formula  space group  system  theory  remark  result
SnHg3Se4  Pmn21  (110) surface, 11.4 Å film  HISS+SOC  -  computed minimum direct band gap 1.678 eV
Ti₅Al₂C₃ MAX phase  -  palladium-for-aluminum substitution, 1 in 8  MACE-MPA-0 (machine-learned potential)  -  substitutional energy -0.1 eV
HfZrMoN₃  P6̄m2  -  r²SCAN  -  lattice parameter along the a axis 3.050 Å; length of lattice vector c 16.65 Å
(100)-oriented tetragonal Heusler Rh₂CoSb surface  -  7.9 Å film  HSE06  -  computed band-gap energy 0.0 eV
(112̄0)-oriented LaAuAs surface  P3m1  4.4 Å film  HSE06  -  computed band-gap energy 0.0 eV
Sc₄Zr₂Al₂SiC  I4/mmm  -  r²SCAN  -  volume 21 Å³ per atom
(111)-oriented Rb₂PoBr₆ surface  Fm3̄m  12.5 Å film  HSE06  -  conduction band minimum below the vacuum level 3.5 eV
(100)-oriented NbAsO₅ surface  P4/n  9.9 Å film  r²SCAN+D3(BJ)-ATM+SOC  -  conduction band minimum below the vacuum level 5.2 eV
ZrIrPtZn  I4̄m2  -  PET-OMAD-S (machine-learned potential)  -  volume 16 Å³ per atom
SrCo₂GeN  Cmcm  -  vdW-DF3-opt2  -  D(E) averaged from about 0.2 eV below to about 0.2 eV above EF 0.516 states/eV per atom
YCu3O4  Pm-3n  -  LDA  -  D(E) averaged from about 0.4 eV below to about 0.4 eV above EF 0.386 states/eV per atom
HfSnS4  P21/m  -  HSE06+D3  -  mean interlayer spacing ⟨d⟩ 6.074 Å
(010)-oriented InAl₃P₄ surface  Cm  3.9 Å film  r²SCAN+D4  -  specific surface energy 0.8 J m-2
Cs₂PdI₂Cl₄  I4/mmm  neutral iodine-on-chlorine antisite defect, 36-atom cell, from the pure elements  mBEEF  doubtful: it includes the strain energy of another functional's geometry  energy of formation 1.0 eV
YMoN₃  C2/c  -  HSE06  -  computed band-gap energy 3.0 eV
NbNiSi₂  P4/nmm  neutral silicon vacancy (8-fold site), 32-atom cell  OFR2  -  D(E) averaged from about 0.4 eV below to about 0.4 eV above EF 0.587 states/eV per atom; spin polarization near the Fermi level -3.48 %; largest local magnetic moment (spin contribution) 0.337 μB